{"formula": "trigonal manganese thiogallate", "sg": "P-3m1, trigonal", "xc": "HSE06 hybrid DFT", "remark": "not the ground state", "net spin moment [μ_B/atom]": 0.7}
{"formula": "triclinic NaGaCl3Br", "sg": "P1, triclinic", "case": "constrained to the AgGaCl3Br lattice", "xc": "DD-PBE0", "theoretical E_gap [eV]": 7.4}